Q: What does r²SCAN give for F at an interstitial site near the interface between (001)-oriented silicon and its SiO2 overlayer in model 2 (1.3 Å into the Si from interface 1, bonded to 2 Si at charge +1, bonded to 1 Si at charge -1, Fermi level at the VBM of Si, against F2 molecules) (remark: one site in one model; includes a wider rearrangement of the stack; its rebonding leaves an atom further out short of a bond; the defect moves or rebonds away from this site; its depth differs with its charge; not checked against measurements)?
A: The formation energy, charge state -1 is -3.26 eV.

Task: estimate the HSE06-D3(BJ)//r²SCAN+rVV10 with a ωB97M-V cluster correction result for the reaction O-H* + WF6 → O-WF5* + HF (first ligand exchange) on dried amorphous SiO2, with strained, exposed Si and 1.4 free OH per nm² (1.45 nm² cell) (remark: r2SCAN+rVV10 missed its lab check on barriers; one patch of a glass that a learned potential made).
Answer: ΔE_TS (vs. separated reactants) 0.33 eV and reverse barrier from the adsorbed products 1.12 eV

Task: estimate the r²SCAN on HSE06 geometries result for the (C(N)–Ca(Al)) defect complex in wurtzite AlN [P63mc] (charge +1, spin 1/2, about Cs symmetry, nucleus: N with 3 Al at 1.90 to 1.94 Å and 1 Ca at 2.23 Å, with the most spin) (remark: this charge is never the stable one).
Answer: ¹⁴N NQCC 4.51 MHz and N↑ − N↓ in the atom's Voronoi cell 0.672 electrons

Q: What does PBE0-D3(BJ)//ωB97X-D3(BJ) give for the gas-phase dissociation Ge(Me-amd)2 → Ge(Me-amd) + Me-amd (Me-amd: N,N'-dimethylacetamidinato) (remark: not checked against measurements)?
A: The BDE at 0 K is 2.93 eV.

Q: What does rev-vdW-DF2 give for the reaction Ti(CH3)Cl3* + H* → TiCl3* + CH4* on Al-terminated γ-TiAl(110) precovered with 8.8 H per nm² (1.37 nm² cell)?
A: The breaking Ti-C bond distance at the TS is 2.27 Å, the C-H bond length in the transition state (forming bond) is 1.48 Å, the ν_imag of the transition state (magnitude, slab frozen) is 928 cm^-1, the net atomic Bader charges summed over the adsorbate in the transition state is -1.56 e and the E_ZPE(TS) − E_ZPE(IS) is -0.02 eV.

Task: estimate the HSE result for Ca on Y's site next to Hf on Y's site in cubic Y2O3 [Ia-3] (charge +1, spin 1/2, on the Y site with 6 O at a mean 2.28 Å and the Y site with 6 O at a mean 2.28 Å, about C1 symmetry, nucleus: Hf with 6 O at 2.06 to 2.21 Å, part of the defect, 5.6 Å from the atom with the most spin) (remark: the isotropic part lacks core polarization).
Answer: ¹⁷⁷Hf isotropic hyperfine parameter a_iso -0.09 MHz and ¹⁷⁷Hf anisotropic hyperfine parameter b (A∥ = a + 2b) 0.01 MHz

Task: estimate the harmonic transition-state theory on rev-vdW-DF2 result for MoO2F2* dissociation to MoOF2* + O* on F/Mo(110) with 10.7 F atoms/nm² (1.12 nm² cell) (remark: this method missed its lab check on clean surfaces' barriers; the layer rearranges into a higher form than its reference, and a lower one may exist; the layer has a lower arrangement that the search missed; only an estimate, as no saddle converged; may be too fast, as any rise to the separated fragments isn't counted).
Answer: 200 °C forward rate constant, log10(k/s⁻¹) 10.0, 300 °C forward rate constant, log10(k/s⁻¹) 10.5 and 400 °C forward rate constant, log10(k/s⁻¹) 10.8

Q: What does B3LYP-D4/C-PCM give for Si-O bond cleavage in Si(OSiH3)2F-OSiH3 by H2O(aq) aided by AcOH, with Si(OSiH3)2F-OSiH3 as a model cluster for SiO2 (3 further explicit waters, etchant at 1 mol/L, associative path) (remark: this method missed its lab check)?
A: The increase in Gibbs energy at 25 °C across the pair of points setting the barrier in ωB97M-V is 69.3 kJ mol⁻¹.

Q: What does rev-vdW-DF2 with HSE06 band edges give for Rh(Mo) in 2H-MoTe2 [P63/mmc] (with the pure elements as reservoirs) (remark: not checked against measurements)?
A: The formation energy for E_F in the middle of the band gap is 1.24 eV and the most stable charge state with the Fermi level at midgap is 0.00 e.

Q: What does r²SCAN+rVV10//rev-vdW-DF2 give for CHCHCHCHCCHCH adsorbed on Ni/Si-terminated NiSi(010) (axes b < a < c) (remark: the same calculation in rev-vdW-DF2 missed its lab check)?
A: The formation energy with CH4(g) and H2(g) as reference states is 7.36 eV.

Q: What does PBEsol ΔSCF on r²SCAN+rVV10 geometries give for a Cr atom (in C4CrO4; bonded to 4 C, and to 3 Rh of the surface) of reacted Cr(CO)6 (split into C4CrO4 (on Rh) and 2 × CO (on Rh)) on adsorbate-free Rh (111) facet (coverage 1.01 per nm²) (remark: its lab check passed, but had no case like this; its calibration, in a metal, may not carry over; other products may be lower; less sure for a transition metal in a compound)?
A: The Cr 2p3/2 binding energy (referenced to the Fermi level, calibrated to one measured line) is 573.88 eV.

Task: estimate the r²SCAN result for a Zn atom (bonded to 4 O; 3.86 Å from the defect) at an O vacancy with one H 4.0 Å away (charge -1; as H on metal; the missing O was bonded to 4 Zn; the metals nearest to the vacant site are In at 1.9 Å, Zn at 2.0 Å, Zn at 2.0 Å, Zn at 2.0 Å and In at 3.2 Å) in amorphous In-Zn-O with In:Zn = 1:5 (remark: such values missed their lab check; a learned potential made the glass; it may ionize in a larger cell; metals trap two of the electrons, and in HSE06 such forms are almost never as stable as charge +1).
Answer: ⁶⁷Zn quadrupolar coupling constant C_Q -8.0 MHz and quadrupolar asymmetry parameter η_Q 0.41

Q: What does HSE give for Se(O) in baddeleyite-type HfO2 (charge +3, spin 1/2, on the O site with 3 Hf at a mean 2.08 Å, about C1 symmetry, nucleus: O with 3 Hf at 2.07 to 2.16 Å, 2.53 Å from the atom with the most spin) (remark: this charge is never the stable one)?
A: The oxygen-17 hyperfine interaction tensor eigenvalue closest to zero is -18.5 MHz, the ¹⁷O A-tensor eigenvalue of intermediate magnitude is -18.7 MHz, the ¹⁷O principal hyperfine coupling constant (largest in magnitude) is -73.1 MHz and the core-polarization contribution to the ¹⁷O isotropic hyperfine coupling constant is 15.1 MHz.

Q: What does r²SCAN ΔSCF on r²SCAN+rVV10 geometries give for a surface Ta atom (bonded to 5 N, and to F of the adsorbate; 0.5 Å below the adsorbate-free surface's top heavy atom; one of 4 alike) beside reacted SF4 (split into S (on Ta) and 4 × F (on Ta)) on bare cubic TaN(100), distorted (coverage 0.65 per nm²) (remark: its lab check passed, but had no case like this; the thin slab distorts; the surface is metastable, as it has a lower form; the slab is probably too thin, so it may be 0.4 eV off; its calibration, in a metal, may not carry over; other products may be lower)?
A: The Ta 4f7/2 binding energy (referenced to the Fermi level, calibrated to one measured line) is 24.43 eV.

Task: estimate the r²SCAN+rVV10 result for cubic rocksalt (B1) GaN with beryllium and silicon substituting 4.17% and 4.17% of the cations, respectively (stress-free, one quasi-random Ga44Be2Si2N48 cell).
Answer: average Bader charge of Ga 1.76 e, average Bader charge of Si 3.11 e, average Bader charge of Be 1.74 e and average Bader charge of N -1.82 e

Task: estimate the optB86b-vdW on r²SCAN geometries result for Fe diffusing by the vacancy mechanism in Ni3Si [Pm-3m] (on Ni's site, paired with a vacancy of Ni) (remark: not checked against measurements).
Answer: solute–vacancy binding energy (positive = attractive) 0.01 eV

Q: What does rev-vdW-DF2 on r²SCAN+rVV10 geometries give for the reaction Si-O + H2S → Si-SH + H-O of one molecule with one Si-O bond in amorphous phosphosilicate with a 1:8 phosphorus-to-silicon atom ratio (represented by Si32P4O74) (at one 1.62 Å bond picked as typical, with the attacked Si bonded to 4 O, and the leaving O to 2 Si at an angle of 148° to the bond) (remark: the same calculation in r2SCAN+rVV10 missed its lab check on reaction energies; the glass is a bond-switching model)?
A: The net reaction energy E_rxn (reference: molecule in vacuum and empty glass matrix, negative values favorable) is 1.30 eV.

Task: estimate the r²SCAN+rVV10 result for a superlattice of alternating (001) layers of perovskite SrTiO3 and SrZrO3 (2 and 2 cation planes in turn, stress-free, space group Pmc21) (remark: not checked against measurements).
Answer: effective number of nearest neighbors around Ti 5.1, largest Ti displacement magnitude u_max from ideal positions 0.20 Å, average Zr bond length 2.081 Å, smallest nearest-neighbor distance around Zr 2.060 Å, effective number of nearest neighbors around Zr 6 and largest Zr displacement magnitude u_max from ideal positions 0.09 Å

Task: estimate the LAK on r²SCAN geometries result for an O atom (bonded to 1 In, 2 Ga and 1 Zn; 2.83 Å from the defect) at interstitial H (charge +1; as a hydroxyl; nearest metals Zn at 2.5 Å, In at 2.5 Å, In at 2.8 Å, In at 2.9 Å and Ga at 2.9 Å) in amorphous InGaZnO_x (In/Ga/Zn molar ratio 3/1/2) (remark: such values missed their lab check; a learned potential made the glass).
Answer: ¹⁷O QCC (C_Q) 3.00 MHz

Q: What does HSE06 on r²SCAN+rVV10 geometries give for tetragonal (P42/nmc) Hf0.5Zr0.5O2 with Ca on 6.25% of the cation sites and compensating vacancies on 3.12% of the O sites (clamped to the polar phase's (111) plane at 0% biaxial strain, in its own lowest orientation, one quasi-random Hf15Zr15Ca2O62 cell) (remark: the same calculation in r2SCAN+rVV10 missed its lab check; the tetragonal cell is distorted, and is tetragonal only on average)?
A: The relative energy with respect to the ferroelectric Pca2_1 film is -13.9 meV per formula unit.

Q: What does DD-PBE0 on HSE06 geometries give for the (Al(Ti)–v(O)) defect complex in tetragonal TiSrO3 (charge +2, spin 1/2, on the O site with 4 Sr and 2 Ti at a mean 2.49 Å, about C1 symmetry, nucleus: Sr with 11 O at 2.63 to 2.88 Å, 2.78 Å from the atom with the most spin, mean of 2 alike) (remark: some of the distortion may be the host's own)?
A: The electric quadrupole coupling constant of strontium-87 is 16.8 MHz and the N↑ − N↓ in the atom's Voronoi cell is 0.001 electrons.

Q: What does PBEsol on HSE06 geometries give for Ti on B's site in BN [F-43m] (charge 0, spin 1/2, about D2d symmetry, nucleus: N with 4 B at 1.54 to 1.57 Å, 3.99 Å from the atom with the most spin, mean of 8 alike)?
A: The ¹⁴N Fermi contact hyperfine constant is 1.41 MHz, the nitrogen-14 anisotropic hyperfine parameter (A∥ − a)/2 is 0.14 MHz, the ¹⁴N NQCC is -0.41 MHz and the N↑ − N↓ in the atom's Voronoi cell is 0.002 electrons.

Task: estimate the HSE06-D3(BJ)//r²SCAN+rVV10 result for a neutral Al atom on Si's site in Si(001)-2×1 with H termination (2.36 nm² cell) (remark: its electronic state is in doubt; its k-points omit Γ, so the gap may be too wide).
Answer: calculated slab gap incl. surface states, Al in the outermost atomic layer 0.29 eV, highest occupied level of the slab with Al in the top atomic layer, relative to vacuum -5.41 eV, E_LUMO − E_vac of the slab with Al in the topmost atomic layer -5.11 eV, calculated gap of the thin slab with its surface states (with Al in the third atomic layer (between the dimer rows)) 0.18 eV, highest occupied level of the slab (with Al in the third atomic layer (between the dimer rows), relative to vacuum) -5.35 eV and lowest unoccupied level of the slab (with Al in the third atomic layer (between the dimer rows), relative to vacuum) -5.17 eV

Task: estimate the rev-vdW-DF2//r²SCAN+rVV10 result for the etch reaction SnF4(s) + CH3CN(g) → SnF4(CH3CN)(g) of bulk crystalline SnF4 [I4/mmm] (remark: only r2SCAN+rVV10 has a lab check's verdict).
Answer: overall reaction energy per removed atom 0.75 eV

Q: What does rev-vdW-DF2 give for PF2 surface species on a Ni2Al3(10-11) slab with aluminum termination (remark: some starts fell apart, so it may be short-lived)?
A: The nearest surface Al distance from adsorbate P is 2.40 Å and the F–P bond length in the adsorbate is 1.62 Å.

Q: What does r²SCAN+rVV10 give for the reaction GeH4(g) → GeH3* + H* (dissociative adsorption; GeH3 goes to the B atom and H to the Ge atom) at the two atoms of one dimer (bare Ge and bare B) on clean Ge(001)-2×1 (2.56 nm² cell) (remark: this method missed its lab check on barriers; a barrierless path may exist; one fragment hasn't reached its own site; the saddle may be that of another motion)?
A: The activation barrier relative to the adsorbed state is 0.21 eV, the energy of the transition state above the separated reactants is -0.16 eV and the max(E_j − E_i) over all states i and later states j of the reaction path is 0.21 eV.

Q: What does B3LYP-D4/C-PCM give for aqueous Al(OH)2(H2O)-NHAl(OH)2(H2O) (before any attack on the bond shown by the dash)?
A: The interatomic distance r(Al-N) for the bond to the departing group is 1.929 Å.

Q: What does r²SCAN+rVV10 give for the etch step (*Ge)2Ge(OH)2 + H2O(g) + NH3(g) → (*Ge)Ge(OH)3 + *GeH + NH3(g) (H2O breaking the Ge-Ge back bond, with NH3 as the proton's relay; once the site has reacted with 1 H2O) on (111)-oriented germanium in which every top surface atom carries one H atom (1.25 nm² cell)?
A: The r(Ge–O) (newly formed bond, product) is 1.79 Å and the r(Ge–H) (newly formed bond, product) is 1.53 Å.

Task: estimate the optB86b-vdW on r²SCAN geometries result for Zn migration by the interstitial mechanism in ZrB2 [P6/mmm] (remark: not checked against measurements; may not be converged with the cell's size).
Answer: formation energy of the highest transition state for Zn migration, referenced to bulk Zn 10.81 eV

Task: estimate the HSE06 on r²SCAN geometries result for an O atom (bonded to 1 In and 3 Zn; 3.96 Å from the defect) at an O vacancy with two H 4.3 Å away (charge 0; as two H on metals; the missing O was bonded to 4 In; the metals nearest to the vacant site are In at 2.2 Å, In at 2.7 Å, In at 2.7 Å, In at 2.9 Å and Zn at 3.0 Å) in amorphous In-Zn-O with In:Zn = 1:2 (remark: such values missed their lab check; a learned potential made the glass; includes a lasting rearrangement of the glass).
Answer: ¹⁷O QCC (C_Q) 2.08 MHz

Task: estimate the r²SCAN + T-matrix and Boltzmann transport result for Ba(In) in zinc-blende InP [F-43m] (charge -1, no free-carrier scattering, 1e20 defects/cm³) (remark: this method missed its lab check on dopants that give free carriers; the defect's scattering is probably a little low; rough, as an atom is too loosely held to be harmonic; its structure depends on the supercell's size).
Answer: ⟨τ_ph-def⁻¹⟩ at 0.5 THz 2.4 ns⁻¹, ⟨τ_ph-def⁻¹⟩ at 1 THz 14 ns⁻¹, ⟨τ_ph-def⁻¹⟩ at 1.5 THz 61 ns⁻¹, ⟨τ_ph-def⁻¹⟩ at 2 THz 70 ns⁻¹ and ⟨τ_ph-def⁻¹⟩ at 3 THz 46 ns⁻¹

Q: What does HSE give for vanadium on the Ge site in rutile GeO2 (net spin 0 μB at charge +1 and 1 μB at charge 0) (remark: such values missed their lab check)?
A: The Franck–Condon shift d_FC in charge state +1, from the geometry of charge state 0 is 0.84 eV, the Huang–Rhys factor on the q = +1 potential energy surface, starting from the q = 0 structure is 17, the effective phonon frequency ħΩ for charge state +1 in the +1/0 configuration coordinate diagram is 38 meV, the Franck–Condon shift d_FC in charge state 0, from the geometry of charge state +1 is 1.05 eV, the Huang–Rhys factor on the q = 0 potential energy surface, starting from the q = +1 structure is 21 and the effective phonon frequency ħΩ for charge state 0 in the +1/0 configuration coordinate diagram is 42 meV.